Calculated properties

compound	symmetry	functional	formation enthalpy [eV per atom]
strontium iridium silicide SrIr<sub>2</sub>Si<sub>2</sub>	P4/nmm	DFT (r2SCAN)	-0.89
KAsIF<sub>3</sub>	P-1	DFT (r2SCAN)	-2.12
K2NbO3F	I4mm	DFT (r2SCAN)	-2.83
gallium americium chloride Ga<sub>2</sub>AmCl<sub>8</sub>	P2/c	r2SCAN+rVV10	-1.74
yttrium scandium indium telluride YScIn<sub>2</sub>Te<sub>4</sub>	P2/m	r2SCAN+rVV10	-1.06
rubidium copper bismuth arsenide Rb<sub>4</sub>Cu<sub>2</sub>BiAs	Amm2	r2SCAN+rVV10	-0.35
lithium protactinium iodide Li<sub>2</sub>PaI<sub>8</sub>	C2/m	r2SCAN+rVV10	-0.98
Zr2CrCo3	R-3m	DFT (r2SCAN)	-0.12
tantalum platinum selenide Ta<sub>2</sub>PtSe<sub>6</sub>	C2/m	r2SCAN+rVV10	-0.78
Ca-Cu-Ag-Ga compound Ca<sub>2</sub>Cu<sub>3</sub>AgGa<sub>4</sub>	P-4m2	DFT (r2SCAN)	-0.32
yttrium nickel palladium arsenide Y<sub>2</sub>Ni<sub>4</sub>PdAs<sub>3</sub>	P-4m2	DFT (r2SCAN)	-0.79
Ba2Pt6SnP	C2/m	DFT (r2SCAN)	-0.79
dysprosium molybdenum carbide DyMoC<sub>2</sub>	Pnma	DFT (r2SCAN)	-0.39
Ca2LaZn2Ga2	R-3m	DFT (r2SCAN)	-0.48
Ta-V-W-Ru compound TaVWRu	F-43m	DFT (r2SCAN)	-0.23
Ba-Pd-In compound BaPdIn	P2<sub>1</sub>3	DFT (r2SCAN)	-0.67